Calculated properties

| compound | space group | system | theory | result |
|---|---|---|---|---|
| HgBeSe₂ | #122 | - | r2SCAN | largest principal value of the r2SCAN BTE lattice thermal conductivity tensor at room temperature 1.57 W/m-K |
| SrCa₂O₃ | #164 | - | r2SCAN | largest principal value of the r2SCAN BTE lattice thermal conductivity tensor at room temperature 9.52 W/m-K |
| Li₈GeO₆ | #185 | - | r2SCAN | largest principal value of the r2SCAN BTE lattice thermal conductivity tensor at room temperature 7.63 W/m-K |
| Zn₂GeSe₄ | #121 | - | r2SCAN+rVV10 | largest principal value of the r2SCAN BTE lattice thermal conductivity tensor at room temperature 9.22 W/m-K |
| double perovskite Sr₂ZnWO₆ | #14 | - | r2SCAN | largest principal value of the r2SCAN BTE lattice thermal conductivity tensor at room temperature 2.83 W/m-K |
| ScNbO₄ | #12 | - | r2SCAN | largest principal value of the r2SCAN BTE lattice thermal conductivity tensor at room temperature 13.67 W/m-K |
| YMoN₂ | #2 | temperature: 300, grain: 20 | r2SCAN | largest principal value of the r2SCAN BTE lattice thermal conductivity tensor at room temperature 17.50 W/m-K; isotropic average of the lattice thermal conductivity tensor at room temperature without isotopic disorder (phonon Boltzmann equation, r2SCAN meta-GGA) 16.88 W/m-K; four-phonon (4ph) share of scattering among the phonons responsible for heat transport at room temperature from the Peierls–Boltzmann equation in r2SCAN 2.6 %; MFP below which phonons contribute 50% of κ_lat at room temperature (r²SCAN, BTE) 74.4 nm; a-axis lattice thermal conductivity at room temperature (r2SCAN, phonon BTE) 15.89 W/m-K; lattice thermal conductivity along the b axis at room temperature (BTE, r2SCAN) 16.90 W/m-K |
| Ag₂MgSiTe₄ | #82 | temperature: 300 | r2SCAN | largest principal value of the r2SCAN BTE lattice thermal conductivity tensor at room temperature 1.02 W/m-K; isotropic average of the lattice thermal conductivity tensor at room temperature without isotopic disorder (phonon Boltzmann equation, r2SCAN meta-GGA) 1.02 W/m-K; four-phonon (4ph) share of scattering among the phonons responsible for heat transport at room temperature from the Peierls–Boltzmann equation in r2SCAN 23.1 %; MFP below which phonons contribute 50% of κ_lat at room temperature (r²SCAN, BTE) 54.9 nm; a-axis lattice thermal conductivity at room temperature (r2SCAN, phonon BTE) 1.00 W/m-K; lattice thermal conductivity along the b axis at room temperature (BTE, r2SCAN) 1.00 W/m-K |
| Cu₂CdSnTe₂Se₂ | #5 | temperature: 300, grain: 20 | r2SCAN+rVV10 | largest principal value of the r2SCAN BTE lattice thermal conductivity tensor at room temperature 4.25 W/m-K; isotropic average of the lattice thermal conductivity tensor at room temperature without isotopic disorder (phonon Boltzmann equation, r2SCAN meta-GGA) 3.99 W/m-K; four-phonon (4ph) share of scattering among the phonons responsible for heat transport at room temperature from the Peierls–Boltzmann equation in r2SCAN 17.6 %; MFP below which phonons contribute 50% of κ_lat at room temperature (r²SCAN, BTE) 112.4 nm; a-axis lattice thermal conductivity at room temperature (r2SCAN, phonon BTE) 3.72 W/m-K; lattice thermal conductivity along the b axis at room temperature (BTE, r2SCAN) 4.03 W/m-K |
| HgGeN₂ | #33 | - | r2SCAN | largest principal value of the r2SCAN BTE lattice thermal conductivity tensor at room temperature 4.54 W/m-K |
| AlSiO₃ | #162 | - | r2SCAN | largest principal value of the r2SCAN BTE lattice thermal conductivity tensor at room temperature 68.68 W/m-K; κ_L(isotopically pure)/κ_L(natural) − 1 (r2SCAN, 300 K) 0.57 % |
| CuIn₅Se₄S₄ | #111 | - | r2SCAN | largest principal value of the r2SCAN BTE lattice thermal conductivity tensor at room temperature 4.45 W/m-K |
| zinc-blende CdSe | - | - | r2SCAN+rVV10 | largest principal value of the r2SCAN BTE lattice thermal conductivity tensor at room temperature 7.13 W/m-K |
| In4AsP3 | I-42m | temperature: 300 | r2SCAN+rVV10 | largest principal value of the r2SCAN BTE lattice thermal conductivity tensor at room temperature 40.33 W/m-K; isotropic average of the lattice thermal conductivity tensor at room temperature without isotopic disorder (phonon Boltzmann equation, r2SCAN meta-GGA) 40.15 W/m-K; four-phonon (4ph) share of scattering among the phonons responsible for heat transport at room temperature from the Peierls–Boltzmann equation in r2SCAN 28.0 %; MFP below which phonons contribute 50% of κ_lat at room temperature (r²SCAN, BTE) 842.7 nm; a-axis lattice thermal conductivity at room temperature (r2SCAN, phonon BTE) 40.33 W/m-K; lattice thermal conductivity along the b axis at room temperature (BTE, r2SCAN) 40.33 W/m-K |
| GeSi2Te6 | C2/c | - | r2SCAN+rVV10 | largest principal value of the r2SCAN BTE lattice thermal conductivity tensor at room temperature 1.12 W/m-K |
| Ca₂AsI | #166 | - | r2SCAN | largest principal value of the r2SCAN BTE lattice thermal conductivity tensor at room temperature 2.57 W/m-K |
| fluorite CdF2 | Fm-3m | - | r2SCAN | largest principal value of the r2SCAN BTE lattice thermal conductivity tensor at room temperature 4.46 W/m-K |
| ordered Mg₀.₂₅Cd₀.₂₅Zn₀.₅Se | #121 | - | r2SCAN+rVV10 | largest principal value of the r2SCAN BTE lattice thermal conductivity tensor at room temperature 7.31 W/m-K |
| SrYScTe₄ | #10 | - | r2SCAN | largest principal value of the r2SCAN BTE lattice thermal conductivity tensor at room temperature 3.31 W/m-K |
| ordered Mg₀.₅Cd₀.₅GeP₂ | #82 | - | r2SCAN | largest principal value of the r2SCAN BTE lattice thermal conductivity tensor at room temperature 13.88 W/m-K |
| Ca2SiO4 | Imma | - | r2SCAN | largest principal value of the r2SCAN BTE lattice thermal conductivity tensor at room temperature 7.83 W/m-K; κ_L(isotopically pure)/κ_L(natural) − 1 (r2SCAN, 300 K) 0.6 % |
| ScInF6 | R-3 | - | r2SCAN | largest principal value of the r2SCAN BTE lattice thermal conductivity tensor at room temperature 3.95 W/m-K |
| Mg3ZnSe4 | Pmn21 | temperature: 300 | r2SCAN+rVV10 | largest principal value of the r2SCAN BTE lattice thermal conductivity tensor at room temperature 12.04 W/m-K; isotropic average of the lattice thermal conductivity tensor at room temperature without isotopic disorder (phonon Boltzmann equation, r2SCAN meta-GGA) 12.26 W/m-K; four-phonon (4ph) share of scattering among the phonons responsible for heat transport at room temperature from the Peierls–Boltzmann equation in r2SCAN 16.5 %; MFP below which phonons contribute 50% of κ_lat at room temperature (r²SCAN, BTE) 107.4 nm; a-axis lattice thermal conductivity at room temperature (r2SCAN, phonon BTE) 11.54 W/m-K; lattice thermal conductivity along the b axis at room temperature (BTE, r2SCAN) 11.28 W/m-K |
| InSnTe3 | R-3 | temperature: 300 | r2SCAN+rVV10 | largest principal value of the r2SCAN BTE lattice thermal conductivity tensor at room temperature 1.69 W/m-K; isotropic average of the lattice thermal conductivity tensor at room temperature without isotopic disorder (phonon Boltzmann equation, r2SCAN meta-GGA) 1.37 W/m-K; four-phonon (4ph) share of scattering among the phonons responsible for heat transport at room temperature from the Peierls–Boltzmann equation in r2SCAN 7.7 %; MFP below which phonons contribute 50% of κ_lat at room temperature (r²SCAN, BTE) 34.7 nm; a-axis lattice thermal conductivity at room temperature (r2SCAN, phonon BTE) 1.69 W/m-K; lattice thermal conductivity along the b axis at room temperature (BTE, r2SCAN) 1.69 W/m-K |